Calculated properties

Formula & Space group & Case & Theory & Remark & Result \\
\hline
added Ti atom in a-In2O3 & - & εF = Eg/2, referenced to the VBM & r²SCAN & not checked against measurements; a learned potential made the glass; the cell was lower at charge +3, which isn't counted & most stable charge state 4 e \\
added Sn atom in a-LaAlO3 & - & εF = Eg/2, referenced to the VBM & r²SCAN & not checked against measurements; a learned potential made the glass & most stable charge state 2 e \\
AsGa & F-43m & S substituting for As at the As core of an intrinsic (vacancy-type) Frank partial, Burgers vector b = 1/3⟨111⟩, dislocation line ∥ ⟨110⟩, stacking fault plane (111), most stable core found, defect spacing along the line 16.0 Å & HSE06 on r2SCAN geometries & not checked against measurements & most stable charge state (at the core, Fermi level at mid-gap) 1 e; most stable charge state (in the bulk, Fermi level at mid-gap) 1 e \\
added Ca atom in a-Al3O3N & - & εF = Eg/2, referenced to the VBM & PBEsol on r2SCAN geometries & not checked against measurements; a learned potential made the glass & most stable charge state 2 e \\